[r2SCAN + transition-state theory with a kT/h prefactor] host-network oxygen near the interface of a-In3GaZn2O8 covered by a-HfO2, 2.5 Å into the amorphous In3GaZn2O8 from interface 1, total charge +1, reaction: O-H → H on another O, sought towards the channel's middle (remark: one path at one site in one model; not checked against measurements): order of magnitude, log10(k/s⁻¹), of the forward rate with zero-point vibrational energy correction at 125 °C = 10.9, order of magnitude, log10(k/s⁻¹), of the forward rate with zero-point vibrational energy correction at 400 °C = 12.0, log10 of the ZPE-corrected reverse rate constant in s⁻¹ at 125 °C = 3.5, log10 of the ZPE-corrected reverse rate constant in s⁻¹ at 400 °C = 7.5
[RPBE + transition-state theory with a kT/h prefactor] near-interface Si dangling bond (back bonds: 2 Si, 1 O) in a HfO2/SiO2/Si(001) stack, 0.6 Å into the Si from interface 1, the upper (001) face of Si against SiO2, total charge 0, reaction: Si-F + H2O → Si-OH + HF (remark: one path at one site in one model; not checked against measurements): order of magnitude, log10(k/s⁻¹), of the forward rate with zero-point vibrational energy correction at 125 °C = 0.4, order of magnitude, log10(k/s⁻¹), of the forward rate with zero-point vibrational energy correction at 400 °C = 5.7, log10 of the ZPE-corrected reverse rate constant in s⁻¹ at 125 °C = -23.4, log10 of the ZPE-corrected reverse rate constant in s⁻¹ at 400 °C = -8.4
[r2SCAN+rVV10 + transition-state theory with a kT/h prefactor] an O vacancy near the interface of HfO2/SiO2 on Si0.75Ge0.25(001) strained to Si, 2.6 Å into the amorphous SiO2 from interface 1, the upper (001) face of Si0.75Ge0.25 against SiO2, total charge 0, reaction: among the atoms of Si-Si + H2, a step that breaks H-H and forms Hf-O, Si-H and Si-H (remark: one path at one site in one model; a more direct path may be much lower; the reactants have a lower arrangement; not checked against measurements): order of magnitude, log10(k/s⁻¹), of the forward rate with zero-point vibrational energy correction at 125 °C = -6.0, order of magnitude, log10(k/s⁻¹), of the forward rate with zero-point vibrational energy correction at 400 °C = 2.0
[HSE06 + transition-state theory with a kT/h prefactor] host-network oxygen near the interface of a-InGa3Zn2O8 covered by a-HfO2, 0.9 Å into the amorphous HfO2 from interface 2, total charge +1, reaction: O-H → H on another O, sought towards the channel's middle (remark: one path at one site in one model; the reactants have a lower arrangement; not checked against measurements): order of magnitude, log10(k/s⁻¹), of the forward rate with zero-point vibrational energy correction at 125 °C = 8.1, order of magnitude, log10(k/s⁻¹), of the forward rate with zero-point vibrational energy correction at 400 °C = 10.3